Q: What does r2SCAN+rVV10 give for the reaction Si-C + HBr → Si-Br + H-C of one molecule with one Si-C bond in Si42C10O64 model of amorphous silicon oxycarbide containing 9 at.% carbon and no hydrogen (at one 1.88 Å bond picked for a low transition state, with the attacked Si bonded to 2 O and 2 C, and the leaving C to 4 Si at angles of 87°, 109° and 139° to the bond, at the transition state) (remark: the glass is a bond-switching model)?
A: The Bader charge on the attacked Si atom is 2.92 e, the Bader charge q(C) of the leaving atom is -2.27 e, the AIM charge on the bromine atom from the reactant molecule is -0.61 e and the atoms-in-molecules (AIM) net charge of the transferred hydrogen is 0.10 e.